Simulation summary

compound  symmetry  method  remark  highest-frequency Γ mode without LO–TO splitting [1/cm]
ordered GaTe0.5Se0.5  P6_3mc, no. 186  LDA  without LO-TO splitting  296
CdAl2HfO6  P-3m1, no. 164  MACE-MPA-0 (machine-learned potential)  without LO-TO splitting  860
Ta3Nb  Cmmm  PET-OMAD-S (machine-learned potential)  without LO-TO splitting  166
Bh CoPt  P-6m2  PBEsol  without LO-TO splitting  258
PdNi5  C2/m, no. 12  PET-OMat-S (machine-learned potential)  without LO-TO splitting  296
FePtGa2  P4/mmm, no. 123  PBEsol  without LO-TO splitting  260
Ta2NbCN2  Amm2, no. 38  PBE  without LO-TO splitting  746
ordered GeS0.5Se0.5  P2_1/m, no. 11  rVV10  without LO-TO splitting  283
MgCdZn2O4  Amm2  SevenNet-l3i5 (machine-learned potential)  without LO-TO splitting  551
In2GaTe3  Immm, no. 71  LDA  without LO-TO splitting  127
PdNiGe2  P2_1/m, no. 11  MACE-MPA-0 (machine-learned potential)  without LO-TO splitting  232
PtNiCuZn  Pmm2, no. 25  PET-OMat-S (machine-learned potential)  without LO-TO splitting  226